First-principles data

Crystal & Space group & Functional & States at the Fermi level [per eV per atom] \\
\hline
Sc$_3$IrCu$_2$ & P-3m1 & r²SCAN & 0.59 \\
Ca2Rh3Al9 & Cmcm & r²SCAN & 0.35 \\